Relaxed structures from a DFT study of Zn on Ga's site next to a vacancy of P in GaP (F-43m)

They can include metastable forms and reference structures, such as a clean host or a free molecule. Learned potentials proposed many of the starting structures, and made any amorphous part.

A periodic cell (Ga127P127Zn, charge -1, net moment 1 μB), relaxed in DD-r2SCAN (10.7% exact exchange):
255
Lattice="-10.8878 10.8878 10.8878 10.8878 -10.8878 10.8878 10.8878 10.8878 -10.8878" pbc="T T T"
P 9.529 12.244 -9.527
Ga 10.894 8.167 -8.163
Ga 8.164 10.888 -8.161
P 12.254 6.806 -6.803
P 9.527 9.527 -6.802
P 6.803 12.247 -6.797
Ga 10.892 5.446 -5.445
Ga 8.163 8.161 -5.447
Ga 5.436 10.892 -5.43
Ga 10.877 10.895 -5.432
Ga 8.159 13.611 -5.428
P 9.527 6.804 -4.083
P 6.798 9.514 -4.087
P 12.241 9.531 -4.076
P 9.517 12.249 -4.066
P 4.085 12.262 -4.064
Ga 5.437 2.725 -2.725
Ga 10.891 2.727 -2.725
Ga 8.163 5.443 -2.725
Ga 13.61 5.446 -2.726
Ga 5.431 8.157 -2.726
Ga 10.881 8.168 -2.715
Ga 2.722 10.887 -2.719
Ga 8.139 10.882 -2.711
Ga 5.447 13.621 -2.677
Ga 2.829 16.313 -2.613
P 6.801 1.369 -1.361
P 12.256 1.37 -1.363
P 4.06 4.088 -1.382
P 9.527 4.085 -1.361
P 14.976 4.085 -1.366
P 6.8 6.8 -1.364
P 12.249 6.804 -1.361
P 4.07 9.51 -1.361
P 9.521 9.525 -1.355
P 6.77 12.225 -1.356
P 1.387 12.262 -1.347
P 1.386 17.684 -1.342
P 4.258 15.013 -1.187
Zn 8.346 13.41 -0.181
Ga 5.448 0.003 0.007
Ga 10.895 0.015 0
Ga 16.334 0.003 -0.001
Ga 2.714 2.724 -0.006
Ga 8.165 2.726 0.001
Ga 13.617 2.727 -0.001
Ga 19.054 2.718 -0.003
Ga 5.432 5.441 -0.009
Ga 10.89 5.443 0.002
Ga 2.709 8.153 -0.008
Ga 8.162 8.161 0.003
Ga 0.013 10.891 -0.004
Ga 5.431 10.872 0.002
Ga 10.877 10.882 0.026
Ga 2.78 13.619 0.015
Ga 0.016 16.326 0.012
P 6.804 -1.36 1.361
P 12.237 -1.362 1.362
P 17.692 -1.361 1.362
P 4.078 1.368 1.36
P 9.527 1.369 1.365
P 14.97 1.359 1.363
P 1.353 4.082 1.359
P 6.803 4.087 1.362
P 12.253 4.083 1.365
P 17.693 4.078 1.362
P 4.076 6.799 1.358
P 9.53 6.8 1.366
P 1.358 9.518 1.359
P 6.802 9.515 1.363
P 12.253 9.514 1.367
P -1.356 12.248 1.359
P 4.098 12.236 1.377
P 9.521 12.225 1.396
P 1.382 14.969 1.366
P -1.356 17.694 1.361
Ga 5.528 13.664 2.638
Ga 5.417 -2.693 2.749
Ga 16.327 -2.72 2.724
Ga 2.711 0.013 2.725
Ga 8.159 0.003 2.718
Ga 13.602 -0.002 2.724
Ga -0.009 2.726 2.726
Ga 5.442 2.725 2.724
Ga 10.89 2.725 2.729
Ga 16.331 2.719 2.728
Ga -2.728 5.444 2.726
Ga 2.717 5.442 2.721
Ga 8.175 5.441 2.733
Ga 13.617 5.441 2.73
Ga -0.005 8.163 2.72
Ga 5.444 8.158 2.721
Ga 10.891 8.157 2.734
Ga -2.721 10.891 2.719
Ga 2.729 10.882 2.72
Ga 8.164 10.872 2.734
Ga 0.012 13.612 2.717
Ga 2.743 16.332 2.735
P 9.518 -1.361 4.076
P 14.962 -1.361 4.088
P 4.067 -1.33 4.099
P 1.35 1.368 4.089
P 6.806 1.368 4.088
P 12.249 1.364 4.091
P -1.369 4.084 4.09
P 4.08 4.084 4.085
P 9.547 4.088 4.106
P 14.975 4.081 4.093
P -4.086 6.807 4.089
P 1.357 6.803 4.082
P 6.807 6.799 4.089
P 12.259 6.798 4.097
P -1.362 9.53 4.08
P 4.082 9.516 4.083
P 9.527 9.51 4.095
P -4.086 12.247 4.084
P 1.365 12.245 4.079
P 6.788 12.236 4.068
P 4.1 14.949 4.065
P -1.357 14.973 4.077
Ga 2.716 -2.714 5.449
Ga 8.149 -2.747 5.405
Ga 13.589 -2.731 5.435
Ga 10.882 -0.004 5.441
Ga 2.717 2.726 5.448
Ga -0.004 5.447 5.448
Ga 5.444 5.442 5.449
Ga -2.723 8.174 5.445
Ga 2.722 8.162 5.443
Ga 0.002 10.892 5.439
Ga 5.446 10.882 5.437
Ga 10.885 10.887 5.443
Ga -2.722 13.615 5.436
Ga 2.734 13.61 5.432
Ga 8.151 13.619 5.385
Ga 5.43 16.332 5.422
Ga 5.44 0.014 5.454
Ga 8.172 2.724 5.451
Ga 13.613 2.721 5.46
Ga -5.436 5.439 5.46
Ga 10.925 5.436 5.485
Ga 8.174 8.153 5.457
Ga -5.446 10.886 5.451
P 4.081 -4.081 6.8
P 9.508 -4.092 6.78
P 14.956 -4.09 6.794
P 6.804 -1.37 6.789
P 12.244 -1.362 6.803
P 4.076 1.368 6.816
P 9.536 1.365 6.812
P -4.081 4.084 6.824
P 1.358 4.085 6.807
P 6.806 4.082 6.813
P -6.789 6.798 6.831
P -1.36 6.818 6.801
P 4.083 6.803 6.808
P 9.539 6.796 6.822
P -4.084 9.526 6.816
P 1.365 9.532 6.801
P 6.806 9.518 6.808
P 4.086 12.245 6.8
P -1.359 12.258 6.797
P -4.087 14.971 6.8
P 1.365 14.97 6.8
P 6.799 14.969 6.784
P 12.308 4.091 6.867
Ga 13.569 -5.452 8.128
Ga 8.153 -5.45 8.15
Ga 10.875 -2.732 8.147
Ga 5.441 -2.72 8.159
Ga 2.709 0.007 8.176
Ga 8.166 -0.007 8.157
Ga -0.015 2.744 8.181
Ga 5.44 2.726 8.175
Ga 10.908 2.721 8.178
Ga 2.718 5.448 8.17
Ga 8.171 5.439 8.178
Ga -2.713 5.46 8.175
Ga -5.429 8.151 8.197
Ga 0.003 8.175 8.163
Ga 5.446 8.163 8.17
Ga 10.907 8.156 8.178
Ga -8.163 10.884 8.172
Ga -2.722 10.903 8.158
Ga 2.726 10.892 8.163
Ga 8.169 10.891 8.153
Ga 5.449 13.612 8.154
P 9.518 -6.808 9.517
P 6.805 -4.081 9.521
P 12.232 -4.092 9.515
P 4.08 -1.361 9.526
P 9.531 -1.361 9.521
P 1.343 1.361 9.537
P 6.804 1.356 9.525
P -1.367 4.117 9.532
P 4.076 4.084 9.535
P 9.536 4.08 9.535
P 1.365 6.818 9.526
P 6.805 6.801 9.534
P -6.799 9.526 9.535
P 4.085 9.53 9.528
P 9.532 9.527 9.522
P -1.346 9.561 9.512
P 6.806 12.248 9.522
P -4.06 6.802 9.56
Ga 5.448 -5.444 10.886
Ga 10.876 -5.449 10.882
Ga 2.725 -2.727 10.89
Ga 8.166 -2.72 10.884
Ga 5.439 0 10.889
Ga 2.706 2.723 10.894
Ga 8.168 2.718 10.887
Ga 5.439 5.444 10.894
Ga -0.009 5.461 10.879
Ga -8.127 8.141 10.904
Ga -2.694 8.195 10.86
Ga 2.721 8.174 10.888
Ga 8.169 8.168 10.888
Ga -10.88 10.881 10.888
Ga -5.089 5.41 11.234
P 9.52 -4.086 12.248
P 6.803 -1.361 12.249
P 1.341 4.084 12.246
P 6.804 4.078 12.249
P -1.395 6.802 12.225
P -9.511 9.518 12.249
P 4.087 -4.086 12.251
P 4.075 1.359 12.251
P -6.758 6.787 12.275
P 4.077 6.807 12.252
Ga -3.069 5.41 13.255
Ga 5.441 -2.72 13.615
Ga 2.708 0.004 13.617
Ga -0.046 2.733 13.607
Ga 5.437 2.719 13.611
Ga 2.705 5.439 13.602
Ga 8.167 5.443 13.605
Ga -0.031 8.151 13.594
P -1.535 4.125 14.796
P -4.11 6.787 14.924
P 4.077 -1.361 14.979
P 1.341 1.375 14.968
P 4.073 4.081 14.967
P 1.335 6.798 14.955
P 6.802 6.801 14.966
Ga -0.109 5.425 16.225
Ga 2.705 2.721 16.328
Ga 5.436 5.441 16.325
Ga 2.731 -2.731 16.352
P 1.299 4.091 17.633
P 1.363 -1.362 17.697
P -1.375 1.375 17.666
P 4.075 1.364 17.692
Ga -0.012 2.721 19.033
P 1.354 1.365 20.406

A periodic cell (Ga127P127Zn, charge +2), relaxed in r2SCAN:
255
Lattice="-10.9039 10.9039 10.9039 10.9039 -10.9039 10.9039 10.9039 10.9039 -10.9039" pbc="T T T"
Zn 10.632 10.633 -10.633
Ga 10.919 8.169 -8.169
Ga 8.168 10.92 -8.169
P 6.813 6.814 -6.814
P 12.268 6.805 -6.804
P 9.54 9.542 -6.822
P 6.803 12.269 -6.804
Ga 5.453 5.454 -5.453
Ga 16.344 5.457 -5.457
Ga 8.178 8.179 -5.456
Ga 5.456 16.345 -5.457
Ga 10.901 5.446 -5.446
Ga 13.625 8.173 -5.445
Ga 5.445 10.903 -5.446
Ga 10.892 10.893 -5.442
Ga 8.172 13.626 -5.446
P 6.816 4.09 -4.09
P 12.265 4.086 -4.086
P 17.707 4.089 -4.089
P 4.089 6.817 -4.09
P 9.539 6.816 -4.091
P 14.99 6.813 -4.085
P 6.814 9.54 -4.091
P 12.264 9.537 -4.086
P 4.085 12.266 -4.086
P 9.536 12.265 -4.086
P 6.812 14.991 -4.085
P 4.088 17.708 -4.089
Ga 5.499 2.714 -2.714
Ga 10.908 2.723 -2.723
Ga 16.339 2.725 -2.725
Ga 2.713 5.5 -2.714
Ga 8.186 5.453 -2.726
Ga 13.625 5.45 -2.725
Ga 5.452 8.187 -2.726
Ga 10.901 8.175 -2.725
Ga 2.722 10.91 -2.723
Ga 8.174 10.902 -2.725
Ga 5.449 13.626 -2.725
Ga 2.724 16.34 -2.725
P 6.845 1.362 -1.361
P 12.266 1.361 -1.36
P 17.698 1.361 -1.36
P 4.106 4.108 -1.39
P 9.546 4.092 -1.363
P 14.986 4.089 -1.361
P 1.36 6.846 -1.361
P 6.822 6.824 -1.37
P 12.265 6.814 -1.363
P 4.091 9.547 -1.363
P 9.539 9.54 -1.364
P 1.36 12.268 -1.36
P 6.813 12.266 -1.363
P 4.088 14.987 -1.361
P 1.36 17.7 -1.36
Ga 5.496 0.01 -0.01
Ga 10.908 -0.001 0.001
Ga 16.345 -0.011 0.011
Ga 8.2 2.735 0.009
Ga 13.628 2.722 0.002
Ga 19.038 2.702 0.026
Ga 0.009 5.497 -0.01
Ga 5.486 5.488 0.021
Ga 10.908 5.454 0.002
Ga 16.341 5.452 0.002
Ga 2.734 8.201 0.009
Ga 8.183 8.184 0.005
Ga 13.627 8.176 -0.005
Ga -0.002 10.909 0.001
Ga 5.453 10.909 0.002
Ga 10.902 10.903 -0.005
Ga 2.721 13.629 0.002
Ga 8.175 13.628 -0.005
Ga -0.012 16.346 0.011
Ga 5.451 16.342 0.002
Ga 2.701 19.039 0.026
Ga 3.014 3.015 0.31
P 1.397 -1.373 1.373
P 6.814 -1.367 1.367
P 12.267 -1.364 1.364
P 17.725 -1.362 1.363
P 4.11 1.323 1.398
P -1.374 1.398 1.373
P 9.545 1.36 1.366
P 14.989 1.361 1.367
P 1.322 4.111 1.398
P 6.822 4.089 1.367
P 12.265 4.086 1.362
P 17.703 4.098 1.367
P -1.368 6.815 1.367
P 4.088 6.823 1.367
P 9.54 6.815 1.363
P 14.985 6.817 1.363
P 1.359 9.546 1.366
P 6.814 9.542 1.363
P 12.263 9.538 1.358
P -1.365 12.269 1.364
P 4.085 12.266 1.362
P 9.537 12.264 1.358
P 1.36 14.99 1.367
P 6.816 14.987 1.363
P -1.363 17.726 1.363
P 4.096 17.704 1.367
Ga 5.444 -2.729 2.729
Ga 10.898 -2.719 2.72
Ga 16.359 -2.725 2.725
Ga 8.182 0 2.726
Ga 13.628 -0.002 2.729
Ga 10.908 2.724 2.728
Ga 16.348 2.722 2.731
Ga -2.73 5.445 2.729
Ga 13.632 5.443 2.721
Ga 8.186 5.458 2.735
Ga -0.001 8.183 2.726
Ga 5.457 8.187 2.735
Ga 10.903 8.179 2.721
Ga -2.721 10.899 2.72
Ga 2.723 10.909 2.728
Ga 8.177 10.904 2.721
Ga -0.003 13.629 2.729
Ga 5.442 13.633 2.721
Ga 2.721 16.35 2.731
Ga -2.726 16.36 2.725
Ga 2.701 -0.026 2.769
Ga -0.027 2.702 2.769
Ga 5.485 2.741 2.765
Ga 2.74 5.486 2.765
P 6.812 -4.089 4.089
P 12.273 -4.08 4.081
P 4.096 -1.367 4.104
P 9.54 -1.362 4.089
P 14.994 -1.364 4.089
P 1.36 1.361 4.108
P 6.823 1.353 4.103
P 12.266 1.362 4.09
P -1.368 4.097 4.104
P 4.088 4.089 4.1
P 9.54 4.083 4.087
P 14.988 4.087 4.091
P -4.09 6.813 4.089
P 1.352 6.825 4.103
P 6.814 6.815 4.091
P 12.256 6.802 4.08
P -1.363 9.541 4.09
P 4.082 9.541 4.087
P 9.536 9.537 4.089
P -4.082 12.274 4.081
P 1.361 12.268 4.09
P 6.801 12.257 4.08
P -1.365 14.995 4.089
P 4.086 14.989 4.091
Ga 10.882 -5.416 5.417
Ga 8.168 -2.717 5.446
Ga 13.644 8.139 5.418
Ga -2.718 8.169 5.446
Ga -5.418 10.883 5.417
Ga 8.138 13.645 5.418
Ga 13.629 -2.717 5.452
Ga 5.45 -0.002 5.466
Ga 10.901 0.005 5.45
Ga 2.724 2.725 5.468
Ga 8.182 2.729 5.461
Ga 13.628 2.722 5.454
Ga 10.901 5.438 5.453
Ga -0.003 5.452 5.466
Ga 5.456 5.457 5.463
Ga 2.728 8.184 5.461
Ga 8.174 8.175 5.459
Ga 0.004 10.902 5.45
Ga 5.437 10.902 5.453
Ga -2.718 13.63 5.452
Ga 2.721 13.629 5.454
P 12.293 -6.796 6.797
P 9.536 -4.081 6.815
P 6.816 -1.363 6.821
P 12.266 -1.357 6.813
P 4.088 1.362 6.821
P 9.541 1.362 6.818
P 1.36 4.089 6.821
P 6.812 4.085 6.817
P 12.264 4.083 6.815
P -1.364 6.817 6.821
P 4.084 6.813 6.817
P 9.536 6.8 6.807
P -4.082 9.537 6.815
P 1.361 9.542 6.818
P 6.799 9.537 6.807
P 12.226 9.506 6.793
P 9.505 12.227 6.793
P -6.798 12.294 6.797
P -1.358 12.267 6.813
P 4.082 12.266 6.815
Ga 10.593 -7.889 7.89
Ga -7.89 10.594 7.889
Ga 8.138 -5.417 8.163
Ga 5.442 -2.72 8.175
Ga 10.894 -2.703 8.17
Ga 2.721 -0.002 8.179
Ga 8.175 0.005 8.18
Ga -0.003 2.722 8.179
Ga 5.449 2.725 8.182
Ga 10.901 2.725 8.182
Ga -2.721 5.443 8.175
Ga 8.172 5.446 8.182
Ga 2.724 5.45 8.182
Ga -5.418 8.139 8.163
Ga 10.877 8.135 8.202
Ga 0.004 8.176 8.18
Ga 5.445 8.173 8.182
Ga -2.704 10.895 8.17
Ga 2.724 10.902 8.182
Ga 8.134 10.878 8.202
P 4.085 -1.362 9.542
P 9.537 -1.357 9.544
P 1.36 1.361 9.54
P 6.813 1.364 9.542
P -1.363 4.086 9.542
P 4.085 4.086 9.542
P 9.536 4.086 9.543
P 1.363 6.814 9.542
P 6.803 6.804 9.539
P -1.359 9.538 9.544
P 4.085 9.537 9.543
P 9.529 9.53 9.506
P 9.505 -6.792 9.581
P 6.8 -4.079 9.551
P -4.08 6.801 9.551
P -6.793 9.506 9.581
Ga 8.177 -2.721 10.904
Ga 5.453 -0.002 10.899
Ga 2.722 2.723 10.899
Ga 8.174 2.725 10.906
Ga 5.445 5.446 10.906
Ga -0.003 5.454 10.899
Ga -2.722 8.178 10.904
Ga 2.724 8.175 10.906
Ga 8.168 8.169 10.888
P 6.814 -1.363 12.267
P 4.09 1.363 12.261
P 1.362 4.092 12.261
P 6.814 4.091 12.268
P -1.364 6.815 12.267
P 4.09 6.815 12.268
Ga 5.457 -2.735 13.621
Ga 2.733 -0.009 13.607
Ga -0.01 2.735 13.607
Ga 5.451 2.726 13.621
Ga -2.736 5.458 13.621
Ga 2.725 5.453 13.621
P 4.088 -1.367 14.985
P 1.361 1.362 14.962
P -1.368 4.089 14.985
P 4.089 4.09 14.991
Ga 0.009 0.01 16.312
Ga 2.713 2.714 16.308

A periodic cell (Ga127P127Zn), relaxed in r2SCAN:
255
Lattice="-10.9039 10.9039 10.9039 10.9039 -10.9039 10.9039 10.9039 10.9039 -10.9039" pbc="T T T"
Ga 10.905 10.9 -10.902
P 12.267 9.537 -9.536
P 9.54 12.264 -9.541
P 6.818 6.812 -6.814
P 9.537 9.536 -6.815
P 6.813 12.26 -6.813
Ga 13.628 8.177 -5.457
Ga 10.902 10.904 -5.456
Ga 5.466 5.444 -5.445
Ga 8.184 8.165 -5.446
Ga 5.456 10.895 -5.44
P 4.099 6.806 -4.085
P 9.553 6.797 -4.083
P 6.826 9.532 -4.083
P 12.265 9.54 -4.092
P 4.092 12.263 -4.083
Ga 13.612 5.458 -2.75
Ga 5.461 2.718 -2.72
Ga 2.73 5.446 -2.724
Ga 8.254 5.374 -2.717
Ga 5.48 8.149 -2.721
Ga 10.905 8.176 -2.728
Ga 2.731 10.895 -2.722
Ga 8.182 10.902 -2.723
Ga 5.454 13.629 -2.722
Ga 2.725 16.358 -2.722
P 1.364 1.362 -1.359
P 17.715 1.364 -1.365
P 9.666 3.955 -1.392
P 4.094 4.086 -1.362
P 15.006 4.103 -1.395
P 1.365 6.811 -1.363
P 6.859 6.769 -1.368
P 12.267 6.811 -1.365
P 4.105 9.525 -1.366
P 9.543 9.537 -1.361
P 6.818 12.265 -1.362
P 4.087 14.992 -1.363
P 1.361 17.723 -1.362
Ga 5.461 0.003 0
Ga 2.73 2.728 0.004
Ga 8.201 2.723 -0.002
Ga 19.083 2.721 -0.003
Ga 0.002 5.448 -0.002
Ga 10.892 5.432 -0.031
Ga 5.458 5.451 0.001
Ga 2.729 8.177 -0.001
Ga 8.181 8.166 -0.002
Ga 13.625 8.18 -0.003
Ga 5.455 10.899 -0.002
Ga 10.9 10.905 0.002
Ga 2.724 13.628 -0.002
Ga 5.45 16.355 -0.002
Ga 13.785 2.882 0.141
P 6.825 -1.359 1.362
P 12.29 -1.364 1.372
P 14.988 1.335 1.375
P 4.093 1.364 1.364
P 9.54 1.387 1.372
P 1.365 4.094 1.368
P 6.823 4.089 1.353
P 12.238 4.085 1.375
P 17.72 4.085 1.363
P 4.091 6.816 1.362
P 9.546 6.798 1.354
P 14.989 6.816 1.363
P 1.364 9.541 1.359
P 6.817 9.535 1.362
P 12.264 9.54 1.363
P 4.09 12.265 1.358
P 9.536 12.267 1.368
P 1.36 14.995 1.358
Ga 5.458 -2.72 2.72
Ga 10.921 -2.723 2.728
Ga 2.728 0.001 2.725
Ga 8.18 0.018 2.728
Ga 19.076 -0.005 2.72
Ga 0.001 2.725 2.724
Ga 5.458 2.731 2.724
Ga 16.361 2.735 2.739
Ga -2.724 5.453 2.728
Ga 2.726 5.464 2.735
Ga 8.173 5.45 2.725
Ga 13.638 5.458 2.739
Ga 0.001 8.175 2.721
Ga 5.447 8.182 2.729
Ga 10.899 8.172 2.72
Ga 2.721 10.909 2.724
Ga 8.169 10.903 2.731
Ga 0.005 13.625 2.724
Ga 5.458 13.63 2.715
Ga -2.723 16.352 2.729
Ga 2.726 16.362 2.715
Ga -0.001 19.074 2.731
Ga 13.608 -0.022 2.753
Ga 10.882 2.705 2.753
P 6.818 -4.085 4.085
P 12.27 -4.095 4.097
P 4.09 -1.364 4.088
P 9.542 -1.361 4.087
P 15.002 -1.365 4.1
P 1.364 1.363 4.088
P 6.809 1.367 4.097
P 12.264 1.361 4.107
P -1.362 4.086 4.086
P 4.09 4.096 4.09
P 9.538 4.098 4.1
P 14.989 4.086 4.098
P 1.363 6.833 4.102
P 6.812 6.818 4.09
P 12.259 6.813 4.091
P -1.372 9.533 4.071
P 4.081 9.548 4.091
P 9.535 9.537 4.088
P -4.071 12.268 4.102
P 1.362 12.267 4.09
P 6.8 12.266 4.097
P -1.357 14.985 4.091
P 4.099 15.003 4.066
P 1.362 17.704 4.097
Ga 8.181 -2.723 5.448
Ga 0 5.453 5.448
Ga -2.727 8.177 5.448
Ga -0.017 10.887 5.437
Ga 10.903 10.902 5.448
Ga 2.745 13.65 5.428
Ga 8.176 13.628 5.447
Ga 10.905 -5.456 5.455
Ga 13.635 -2.733 5.459
Ga 5.447 0.001 5.455
Ga 10.897 -0.006 5.462
Ga -2.725 2.728 5.452
Ga 2.726 2.73 5.451
Ga 8.171 2.732 5.459
Ga 13.626 2.723 5.466
Ga -5.45 5.454 5.457
Ga 5.443 5.466 5.459
Ga 10.895 5.457 5.464
Ga 2.716 8.215 5.479
Ga 8.164 8.184 5.457
Ga 5.422 10.91 5.47
Ga -2.689 13.62 5.479
Ga 0.006 16.327 5.47
P 12.268 -6.819 6.817
P 4.09 -4.09 6.809
P 9.54 -4.09 6.814
P 6.814 -1.363 6.814
P 12.269 -1.368 6.819
P -1.363 1.363 6.814
P 4.085 1.365 6.817
P 9.535 1.366 6.819
P -4.088 4.088 6.816
P 1.364 4.092 6.814
P 6.805 4.099 6.819
P 12.263 4.093 6.821
P -6.817 6.816 6.816
P -1.363 6.811 6.805
P 4.074 6.833 6.822
P 9.531 6.826 6.821
P -4.093 9.542 6.805
P 1.345 9.589 6.845
P 6.797 9.553 6.821
P -1.316 12.249 6.845
P -6.812 12.268 6.814
P 4.044 12.28 6.831
P 9.539 12.266 6.812
P 1.376 14.949 6.831
P -4.071 14.978 6.822
Ga 8.18 -5.456 8.174
Ga 5.448 -2.724 8.174
Ga 10.904 -2.731 8.18
Ga 2.72 0.002 8.178
Ga 8.173 0.001 8.18
Ga 0.001 2.73 8.177
Ga 5.446 2.73 8.18
Ga 10.894 2.732 8.182
Ga -2.723 5.455 8.176
Ga 2.717 5.461 8.184
Ga 8.149 5.48 8.183
Ga -5.449 8.181 8.176
Ga -0.011 8.183 8.171
Ga 10.901 8.183 8.181
Ga 5.373 8.254 8.187
Ga -8.174 10.906 8.177
Ga -2.722 10.894 8.171
Ga 8.176 10.905 8.176
Ga 5.458 13.612 8.154
Ga 2.462 11.179 8.252
Ga 0.275 13.366 8.252
P 9.541 -6.818 9.539
P 6.815 -4.088 9.535
P 4.085 -1.362 9.539
P 9.539 -1.365 9.539
P 1.361 1.365 9.545
P 6.811 1.366 9.541
P 12.265 1.362 9.539
P -1.359 4.093 9.54
P 4.086 4.095 9.542
P 9.524 4.105 9.538
P -4.094 6.81 9.538
P 1.359 6.827 9.541
P 6.769 6.86 9.535
P -6.812 9.545 9.54
P -1.371 9.533 9.51
P 9.537 9.543 9.543
P 3.954 9.667 9.512
P -4.077 12.264 9.541
Ga 5.465 -5.438 10.915
Ga 8.178 -2.725 10.905
Ga 5.448 0.002 10.902
Ga 10.902 -0.001 10.903
Ga -2.722 2.729 10.901
Ga 2.727 2.73 10.908
Ga 8.176 2.729 10.903
Ga 0.002 5.461 10.904
Ga 5.45 5.459 10.905
Ga 10.898 5.455 10.902
Ga -8.176 8.183 10.901
Ga -2.723 8.181 10.885
Ga 2.723 8.201 10.902
Ga 8.166 8.181 10.902
Ga 5.431 10.893 10.873
Zn -0.202 10.702 11.096
P 9.541 -4.093 12.263
P 6.81 -1.363 12.263
P 4.093 1.366 12.272
P 9.54 1.364 12.262
P -4.083 4.092 12.262
P 1.363 4.093 12.268
P 6.816 4.092 12.266
P -6.813 6.821 12.262
P -1.359 6.825 12.265
P 4.089 6.823 12.257
P 9.534 6.817 12.265
P 6.797 9.546 12.258
Ga 5.452 -2.723 13.632
Ga 2.724 0.002 13.628
Ga 8.175 0.001 13.624
Ga 0 2.729 13.629
Ga 5.463 2.727 13.639
Ga -2.72 5.459 13.624
Ga 2.731 5.458 13.628
Ga 5.449 8.174 13.629
P 6.812 -4.091 14.99
P 4.086 -1.361 14.99
P 1.363 1.364 14.992
P -1.364 4.09 14.991
P 4.095 4.091 14.994
Ga -5.45 5.454 16.345
Ga 2.727 -2.725 16.356
Ga 5.453 0.001 16.352
Ga 2.729 2.727 16.355
P 1.362 -1.362 17.718
P -4.09 4.091 17.713
Ga 0.002 2.72 19.081
